## Ba3MgRh2O9 in P63/mmc, at 300 K
DFT (r2SCAN) results
median free path ℓ of the phonons that carry heat: 31 nm
median v_g (heat carriers): 2.6 km s⁻¹
τ_median of heat-conducting phonons: 11 ps

## Rh2Al5 in #194, for T = 300 K
DFT (r2SCAN) results
remark: metallic, and in good metals electrons carry most of the heat; the lattice part leaves out scattering by electrons, so may be too high
carrier thermal conductivity at 300 K according to the Wiedemann–Franz law: 32 W/m·K
a-axis lattice thermal conductivity: 4.8 W/m·K
lattice thermal conductivity along the b axis: 4.8 W/m·K
lattice thermal conductivity along [001]: 6.2 W/m·K

## Ba(BF4)2 in #166
DFT (r2SCAN) results
static dielectric constant: 6.4

## IrNb3(PO4)6 in #146
DFT (r2SCAN) results
stiffness matrix element C11: 126 GPa
stiffness matrix element C12: 22.8 GPa
stiffness matrix element C13: 47.3 GPa
stiffness matrix element C33: 75.5 GPa
stiffness matrix element C44: 56.4 GPa
stiffness matrix element C14: -12.6 GPa

## hexagonal LiCdBO3, for T = 300 K
DFT (r2SCAN) results
intragranular κ_lat along the a axis (grain size 100 nm): 2.6 W/m·K
κ_L ∥ b (within one 100 nm grain): 2.6 W/m·K
lattice thermal conductivity along the c axis within a single 100 nm grain: 9.0 W/m·K

## γ-Li2BeSiO4
DFT (r2SCAN) results
remark: signs depend on the cell's orientation
optical-phonon contribution to the Pockels tensor element r63: -0.08 pm/V
optical-phonon contribution to the Pockels tensor element r52: -0.08 pm/V
optical-phonon contribution to the Pockels tensor element r41: 0.02 pm/V

## ZnTiNb2O8 in #3, for T = 300 K
DFT (r2SCAN) results
median phonon group velocity (heat-carrying modes, κ_max direction): 2.4 km s⁻¹
κ-weighted median phonon lifetime for transport along the most conductive direction: 3.4 ps

## γ-NaAlO2
DFT (r2SCAN) results
remark: without LO-TO splitting
highest phonon wavenumber at q = 0 (without LO–TO splitting): 879 cm^-1